DFT results

crystal  system  theory  result
2nd intermediate of H3O⁺-mediated acid hydrolysis of the Si–N bond of Si(NH2)3–NH2 (cluster model, silicon nitride) in aqueous solution  4 further explicit waters, etchant at 1 mol/L, associative path; at this point: adduct  ωB97M-V/SMD//B3LYP-D4  Si–N(leaving group) Wiberg bond index 0.82; IAO atomic charge at the Si centre 1.73 e; partial charge on the leaving nitrogen from intrinsic atomic orbital analysis -1.04 e; Wiberg index of the Si–O bond just formed 0.53
fourth transition state in the aqueous cleavage of the Si-N bond of SiF3-NHSiH3 (a cluster model of silicon nitride) by HF2⁻ with NH4⁺  3 further explicit waters, etchant at 1 mol/L, its parts already together, associative path; at this point: 2 H transfers  ωB97M-V/SMD//B3LYP-D4  Si–N(leaving group) Wiberg bond index 0.41; IAO atomic charge at the Si centre 1.96 e; partial charge on the leaving nitrogen from intrinsic atomic orbital analysis -0.94 e